formula & system & method & shortest Nb-Cl distance [Å] & Nb-N distance [Å] \\
\hline
gaseous NbCl5(NCMe)⁻ & doublet, in loosely held pieces, anion of: (acetonitrile)pentachloroniobium & ωB97X-D3(BJ) & 2.305 & 6.804 \\